DFT results

## CuO, slab cut parallel to the (101) plane, about 8 Å thick, with S for the outermost O
PBE+U results
magnetization M: 0.13 Bohr magnetons per atom

## B₃C₆P₂N (space group P1, No. 1)
PBE results
CBM effective mass: 0.82 mₑ

## K₂TiF₆ (space group P3̄m1, No. 164)
SevenNet-0 (machine-learned potential) results
Voigt–Reuss–Hill shear modulus: 8.92 GPa
VRH-averaged elastic modulus E: 24.06 GPa
stiffness matrix element C11: 52.31 GPa
stiffness matrix element C12: 20.72 GPa
stiffness matrix element C13: 14.75 GPa
stiffness matrix element C33: 38.60 GPa

## stage-2 LiC₁₂, ultrathin sheet, 2 layers
LDA results
cleaving energy: 0.20 J/m2